Calculated properties

* scission of SiI2* into SiI* and I* on the (011) face of IrSi terminated by Si (axes b < a < c): harmonic transition-state theory on r2SCAN+rVV10//rev-vdW-DF2 (remark: the same calculation in rev-vdW-DF2 missed its lab check on barriers; an adsorbate has partly split) log10 of the backward rate constant in s⁻¹ (300 °C, per site at unit coverages) 10.4
* SiMe3(OH) adsorbed on bare W(110), coverage 0.88 per nm², intact: r2SCAN+rVV10 shortest bond from adsorbate O to surface W 2.20 Å, largest change in Si-O bond length on adsorption 0.061 Å, largest change in Si-C bond length on adsorption -0.016 Å, largest change in O-H bond length on adsorption 0.011 Å